crystal	theory	result
P4/mmm TiAlN2(001) [rock salt (100)] deposited on I4/mcm diiron boride (101)	r2SCAN+rVV10	work of separation per unit area 3.13 J/m^2; shortest interfacial contact distance 2.01 Å; work function of TiAlN2 minus that of Fe2B -2.61 eV
I4/mmm CaO2(001) on F-43m SiGe(110)	r2SCAN+rVV10	work of separation per unit area 4.16 J/m^2; shortest interfacial contact distance 1.59 Å; interface dipole potential -0.99 eV